gas-phase dissociative electron attachment e⁻ + NiCl2(py) → NiCl(py)⁻ + Cl, py: pyridine by ωB97M-V//ωB97X-D3(BJ) (remark: not checked against measurements; spin-contaminated) => thermochemical threshold energy at 0 K 2.38 eV
SiO₂ in P3₁21, α-quartz type, under purely uniaxial tensile stress along [101̄1] by DFT (r2SCAN) (remark: the indices depend on the axes' setting, which may be turned 180° about c from the usual one) => transverse strain (along [-12-10], at 27.5% tensile strain) -7.4 %, transverse strain (along [-12-10], at 30% tensile strain) -8.0 %, transverse strain (along [-12-10], at 32.5% tensile strain) -8.3 %, transverse strain (along [-12-10], at 35% tensile strain) -8.7 %, transverse strain (along [-12-10], at 37.5% tensile strain) -8.8 %
the gas-phase dissociation ReO(NH2) → Re(NH2) + O by r2SCAN-D4//ωB97X-D3(BJ) (remark: not checked against measurements) => bond dissociation energy at 0 K 7.24 eV
alpha-Al₂O₃ in R3̄c, complex formed by a C-for-O substitution and a C-for-O substitution, charge +2, atom: C with 1 C at 1.25 Å and 2 Al at 2.06 to 2.19 Å, part of the defect by DFT (r2SCAN) => Bader charge of C (ground state) -1.16 e
gas-phase protolysis Pt(acac)2 + HCOOH → Pt(HCOO)(acac) + Hacac, Hacac: acetylacetone (enol), acac: acetylacetonate by r2SCAN-D4//ωB97X-D3(BJ) (remark: the same calculation in ωB97M-V missed its lab check on activation energies; the saddle lies below the separated products; part of the path wasn't followed, so the barrier may be higher) => activation enthalpy at 298 K (from separated reactants, singlet path) 44.8 kJ/mol
the aqueous conversion of [Hg(OH)(H2O)2]⁺ (distorted T-shaped, singlet) to [Hg(OH)(H2O)]⁺ (linear, singlet), balanced by liquid water by LC-ωPBE-D3(BJ)/SMD//B3LYP-D4 with no outer waters (remark: not checked against measurements) => standard Gibbs energy change at 25 °C -1.1 kJ/mol
Al[CH₃CH(CH₂)CH₃]2 adsorbate on the Al-terminated RuAl(100) slab by rev-vdW-DF2 (remark: this method missed its lab check) => formation energy (against Al(s), CH4(g) and H2(g)) 4.38 eV
aqueous conversion of [Ti(OH)3(H2O)3]⁺ (distorted octahedral, singlet) to [Ti(OH)3(H2O)2]⁺ (trigonal bipyramidal, singlet), balancing H2O in the liquid state by PBE0-D3(BJ)/SMD//B3LYP-D4 with no outer waters (remark: not checked against measurements) => standard Gibbs energy change at 25 °C 12.7 kJ/mol
tetragonal MoSi₂, N-for-Si substitution by RPBE (remark: not checked against measurements) => relaxation volume -2.1 Å³, slope of the formation energy with tensile biaxial strain in the (001) plane 216 meV/%, slope of the formation energy with tensile strain under uniaxial stress along [100] 81 meV/%
CO on C-type (bixbyite) In₂O₃(111) after fluorination to 3.4 bridging F per square nanometre, coverage 0.56 × 10¹⁴ cm⁻², molecular state by ωB97M-V//r2SCAN+rVV10 (remark: not checked against measurements; a bond of the surface opens) => adsorption energy (negative if bound) -0.15 eV
zinc-blende GeSi, Mg-for-Ge substitution, RTA solution at 300 K, ordered approximant, uncharged defects at 1 x 10^20/cm3, 2 unpaired e⁻ per defect by r2SCAN + T-matrix and Boltzmann transport (remark: this method missed its lab check; leaves out scattering by the defect's spin or reorientation; the change in the bonds probably reaches beyond the atoms calculated; rough, as its electronic state depends on the k-points; the real, disordered material conducts heat much less well; sensitive to a small gap between the defect's levels) => phonon frequency (below which 50% of the heat is carried) 1.5 THz, phonon mean free path (below which 50% of the heat is carried) 500 nm
the aqueous equilibrium [Ce(C2H3O2)(H2O)7]²⁺ ⇌ [Ce(C2H3O2)(OH)(H2O)5]⁺ + H2O + H⁺, ligand, in any protonation state: acetate by LC-ωPBE-D3(BJ)/SMD//B3LYP-D4 with no outer waters and a literature proton hydration energy (remark: the same calculation in ωB97M-V/SMD missed its lab check; the method's mean absolute error on like measurements is 4.1 log units) => pKa at 25 °C 9.7
gas-phase dissociative electron attachment e⁻ + InMe2(iBu) → InMe2⁻ + iBu by r2SCAN-D4//ωB97X-D3(BJ) (remark: not checked against measurements) => thermochemical threshold energy at 0 K 1.11 eV
InGaZnO₄ in a low-density amorphous state at 4.75 g/cm³, O atom (bonded to 2 In and 1 Ga; to 2 In, 1 Ga and 1 Zn without the defect; 3.99 Å from the defect) at interstitial H (charge -1; as a hydroxyl; nearest metals Ga at 2.4 Å, In at 2.5 Å, Zn at 2.7 Å, In at 2.9 Å and In at 3.0 Å) by DFT (r2SCAN) (remark: not checked against measurements; a learned potential made the glass; metals trap two of the electrons, and in HSE06 such forms are almost never as stable as charge +1; without the cell's charged background, about 0.2 eV higher per unit of positive charge; with the core hole its sign may differ) => initial-state O 1s binding-energy shift (relative to its element's mean in the defect-free film) -0.60 eV, initial-state O 1s binding-energy shift (relative to the same atom without the defect) -0.56 eV
gas-phase dissociative ionization e⁻ + AlHMeCl → AlHCl⁺ + CH3 + 2 e⁻ by B2GP-PLYP-D3(BJ)//ωB97X-D3(BJ) (remark: not checked against measurements) => thermochemical threshold energy at 0 K 10.86 eV
aqueous cleavage of the In-O bond of In(OH)2(H2O)-OSn(OH)3 (a cluster model of an oxide of In, Ga, Zn or Sn, such as IGZO or ITO) by water, model with 3 extra explicit waters, bond hydrolysis in pure water by ωB97M-V/C-PCM//B3LYP-D4 (remark: this method missed its lab check; the change with temperature is unreliable; the metal has fewer neighbors than in many solids, so may react far more easily than its film; the metal may hold too few waters; ωB97M-V's barriers on metals are below measured ones; forms with a further bridge, which can be much lower, were left out) => log10 of the Eyring rate per bond in s⁻¹ (80 °C, in pure water) 5.4, log10 of the Eyring rate per bond in s⁻¹ (160 °C, in pure water) 6.6
4H-SiC, complex formed by a Ti-for-Si substitution and a vacant C site, C_h–Si_k site pair, total magnetization 1 μ_B (q = -1) and 0 μ_B (q = -2) by HISS => mass-weighted displacement ΔQ between the charge states (-1/-2) 1.13 amu^½ Å, largest displacement of an atom between the charge states (-1/-2) 0.10 Å
an adlayer of atomic Ni on Ni-terminated δ-Ni2Si(100) (axes b < a < c), 1.05 nm² cell by r2SCAN+rVV10//rev-vdW-DF2 (remark: not checked against measurements; may include the slab's own magnetism; the program warned about an electronic state) => mean formation energy per adsorbate (3.8 per nm², against Ni(s)) 0.17 eV
gas-phase dissociation Te(SiMe3)2⁻ → Te(SiMe3) + SiMe3⁻ by ωB97M-V//ωB97X-D3(BJ) (remark: not checked against measurements; the ion is at best metastable) => dissociation energy at 0 K 1.65 eV
IrSi(011) surface reaction SiI₂OC(CH₃)(CHC(CH₃)(O)) → SiIOC(CH₃)(CHC(CH₃)(O)) + I (all species adsorbed, Si termination, axes b < a < c) by rev-vdW-DF2 => Si-I distance in the transition state (breaking bond) 3.18 Å, magnitude of the transition state's imaginary frequency (rigid slab) 92 cm-1, net Bader charge on the adsorbate in the transition state -1.11 e, zero-point correction to the forward barrier -0.01 eV
cyclopentadienyl (Cp) adlayer on Mo(111), in-plane cell area 1.2 nm² by RPBE//rev-vdW-DF2 (remark: not checked against measurements) => mean formation energy per adsorbate (0.8 per nm², against CH4(g) and H2(g)) 5.16 eV, mean formation energy per adsorbate (1.7 per nm², against CH4(g) and H2(g)) 5.51 eV, mean formation energy per adsorbate (2.5 per nm², against CH4(g) and H2(g)) 5.69 eV, mean formation energy per adsorbate (3.3 per nm², against CH4(g) and H2(g)) 5.91 eV, mean formation energy per adsorbate (4.2 per nm², against CH4(g) and H2(g)) 6.38 eV
B4 ZnO, complex formed by a vacant Zn site and a H interstitial, charge 0, spin 1/2, about C1 symmetry, nucleus: O with 4 Zn at 1.96 to 1.99 Å, 3.03 Å from the atom with the most spin by hybrid DFT (HSE06) => principal ¹⁷O hyperfine value (smallest in size) 2.16 MHz, principal ¹⁷O hyperfine value (middle in size) 2.24 MHz, principal ¹⁷O hyperfine value (largest in size) -14.2 MHz, core-polarization part of the isotropic ¹⁷O hyperfine coupling 4.52 MHz
SrZrO₃ in its perovskite form, (111) film at 0% biaxial strain, space group Pnma, pseudocubic axes a ≤ b ≤ c, single domain at 0 K and fixed strain by r2SCAN+rVV10 with PBEsol's Born charges and ε∞ (remark: not checked against measurements) => lowest principal static permittivity 32.0, middle principal static permittivity 35.6, highest principal static permittivity 35.9
N on O's site in amorphous In-Ga-Zn oxide (In:Ga:Zn = 2:1:2), at an O site originally bonded to Ga at 1.80 Å, Zn at 1.96 Å, In at 2.10 Å by hybrid DFT (HSE06) (remark: a learned potential made the glass; not checked against measurements, and a related check on crystals missed; one site in one model) => transition level above valence band (+1/-1) 1.41 eV
a 5-layer stack of WSe2 in AbA BcB AbA BaB AbA stacking, sites lettered from the bottom, anions in capitals by DFT (LDA) (remark: not checked against measurements) => valence band maximum relative to the vacuum above -5.046 eV, conduction band minimum relative to the vacuum above -4.100 eV
NiSi in Pnma, isolated 1.17 nm thick (010) slab, 7 atomic layers thick, top surface covered by an ordered hydrogen overlayer at 3.5 atoms nm⁻² by DFT (r2SCAN) (remark: not checked against measurements) => adsorption energy per H atom (against ½ H2, negative if bound, without zero-point energy) -0.52 eV
an isolated pair of neutral C and Rb atoms, lowest electronic state found, classical scattering by the repulsive part of the potential, by centre-of-mass energy by scalar-relativistic CCSD(T) (remark: not checked against measurements) => momentum-transfer cross section (at 100 eV) 2.60 Å², momentum-transfer cross section (at 300 eV) 1.45 Å², momentum-transfer cross section (at 1000 eV) 0.645 Å², momentum-transfer cross section (at 3000 eV) 0.274 Å²
aqueous Si-N bond scission in Si(NHSiH₃)(NH₂)₂-NHSiH₃ (a cluster representing silicon nitride) by HF in the presence of H₃O⁺, with 3 extra water molecules treated explicitly, 1 mol L⁻¹ preassembled etchant, via an associative pathway by LC-ωPBE-D3(BJ)/SMD//B3LYP-D4 (remark: this method missed its lab check; the change with temperature is unreliable; probably overstates the barrier, as another protonated group would leave first; ωB97M-V's Si-N barriers are far below those from measured etch rates) => log10 of the Eyring rate per bond in s⁻¹ (80 °C, 1 mol/L of preassociated etchant) 5.4
distorted cubic TaN(100), bare, with adsorbed HCOOH, coverage 0.65 × 10¹⁴ cm⁻², molecular state by r2SCAN+rVV10 (remark: the thin slab distorts; the surface is metastable, as it has a lower form; at best metastable, as a reacted form is lower in r2SCAN+rVV10) => deformation energy of the surface 0.62 eV, deformation energy of the adsorbate 2.65 eV, interaction energy of the deformed adsorbate and surface -5.14 eV, nonlocal dispersion term of the adsorption energy -0.28 eV, zero-point energy change on adsorption 0.06 eV, highest harmonic wavenumber of the adsorbate 3713 cm-1
gas-phase dissociation MoCp2Br2⁺ → MoCpBr2⁺ + Cp by ωB97M-V//ωB97X-D3(BJ) (remark: not checked against measurements) => dissociation energy at 0 K 3.30 eV
the reaction Si3H8* + F* → SiH3SiH2SiH2* + HF* on Si-terminated C49-TiSi2(021) (axes a < c < b) by optB88-vdW//rev-vdW-DF2 (remark: the same calculation in rev-vdW-DF2 missed its lab check; an adsorbate has partly split; the surface itself rearranges; a lower path, on which other bonds change too, may exist; a much lower path may exist) => activation barrier from the separately adsorbed reactants 2.12 eV
the reaction Ru(OH)* → RuO* + H* on Ru(10-15) by harmonic transition-state theory on r2SCAN+rVV10//rev-vdW-DF2 (remark: the same calculation in rev-vdW-DF2 missed its lab check on barriers) => log10 of the forward rate constant in s⁻¹ (200 °C) 2.6, log10 of the forward rate constant in s⁻¹ (300 °C) 4.5, log10 of the forward rate constant in s⁻¹ (400 °C) 5.8, log10 of the backward rate constant in s⁻¹ (300 °C, per site at unit coverages) -0.1